Calculations on a Nb3Si(110)/ScAl3(111) stack with r2SCAN+rVV10 yield a W_sep of 3.70 J/m², a minimum distance across the interface d_min of 2.77 angstrom and a work function of the film minus that of the substrate of 0.267 eV.
With r2SCAN+rVV10, we obtain for Co(0001) on a TiO2(101) (rutile structure) substrate (remark: this method failed a lab check: a work of adhesion's change between two substrates) a W_sep of 1.35 J/m², an adhesion work (no more than twice the surface energy of the metal) of 1.35 J/m² and a θc of 118 degrees.
Calculations on P42/mnm FeF2(001) on Cmce Ba5Sb4(001) with r2SCAN+rVV10 yield a W_sep of 1.12 J/m², a minimum distance across the interface d_min of 2.55 angstrom and an interfacial dipole shift of 1.20 eV.
With r2SCAN+rVV10, we obtain for an Ag2BaSnSe4(001)/hexagonal CdSe(11-20) stack a W_sep of 0.632 J/m², a minimum distance across the interface d_min of 2.70 angstrom and an interfacial dipole shift of -0.0589 eV.
Calculations on Cmcm VB(111) on Fm-3m Au(111) with r2SCAN+rVV10 yield a W_sep of 2.90 J/m², a minimum distance across the interface d_min of 2.16 angstrom and a work function of the film minus that of the substrate of -0.554 eV.
Calculations on a ZnTe(110)/KSmS2(10-14) stack with r2SCAN+rVV10 yield a W_sep of 0.398 J/m², a minimum distance across the interface d_min of 2.38 angstrom and an interfacial dipole shift of 1.14 eV.
With r2SCAN+rVV10, we obtain for a HfS2(0001)/MnPS3(001) stack a W_sep of 0.315 J/m², a minimum distance across the interface d_min of 3.71 angstrom and an interfacial dipole shift of 0.134 eV.
Calculations on Os(0001) on a TiO2-terminated SrTiO3(001) (cubic perovskite structure) substrate with r2SCAN+rVV10 (remark: this method failed a lab check: a work of adhesion's change between two substrates) yield a W_sep of 1.75 J/m², an adhesion work (no more than twice the surface energy of the metal) of 1.75 J/m² and a θc of 121 degrees.
With r2SCAN+rVV10, we obtain for Fm-3m KH(100) on P42/mnm SnO2(100), fit 3 a W_sep of 0.378 J/m², a minimum distance across the interface d_min of 2.74 angstrom and an interfacial dipole shift of -2.21 eV.
With r2SCAN+rVV10, we obtain for a LaGa2(10-12)/ZnSnSb2(100) stack, coincidence cell 2 (remark: this method failed a lab check: work of separation) a W_sep of 1.52 J/m².
Calculations on a TeO2(101)/KPrTe2(10-14) stack with r2SCAN+rVV10 yield a W_sep of 0.685 J/m², a minimum distance across the interface d_min of 2.34 angstrom and an interfacial dipole shift of -0.0392 eV.
With r2SCAN+rVV10, we obtain for a HoMg(110)/Ba2ZnO3(001) stack (remark: this method failed a lab check: work of separation) a W_sep of 1.46 J/m².